Simulation summary

SiH3SiH2 adsorbed on Ru/Si-terminated CsCl-type RuSi(110) precovered with 6.2 CO per nm² (lateral cell area: 0.97 nm²) was studied in rev-vdW-DF2 (remark: this method missed its lab check on clean surfaces; a bond is so stretched that an adsorbate may be little more than its pieces; an adsorbed state may be short-lived), where its change in E_ads with respect to the pristine surface (positive = less strongly bound) equals 1.24 eV.
CH3CH(CH3)OH on CH2CHCH2-precovered Rh(111) (3.0 CH2CHCH2/nm²) (lateral cell area: 1.01 nm²) was studied in RPBE//rev-vdW-DF2 (remark: the same calculation in rev-vdW-DF2 missed its lab check on clean surfaces; it binds differently on the clean surface), where its change in E_ads with respect to the pristine surface (positive = less strongly bound) equals 0.34 eV.
N2H4 adsorbed on the (10-15) surface of ruthenium precovered with 1.2 dmpd per nm² (1.69 nm² cell, dmpd: 2,4-dimethylpentadienyl) was studied in r2SCAN+rVV10//rev-vdW-DF2 (remark: the same calculation in rev-vdW-DF2 missed its lab check on clean surfaces; the clean surface's cell may differ in width), where its change in E_ads with respect to the pristine surface (positive = less strongly bound) equals 0.48 eV.
IrCl(CO)3 adsorbed on the Ir(111) surface precovered with 15.5 × 10^14 Zn atoms/cm² (lateral cell area: 1.03 nm²) was studied in RPBE//rev-vdW-DF2 (remark: the same calculation in rev-vdW-DF2 missed its lab check on clean surfaces; it may split as it lands; it binds differently on the clean surface), where its change in E_ads with respect to the pristine surface (positive = less strongly bound) equals 1.50 eV.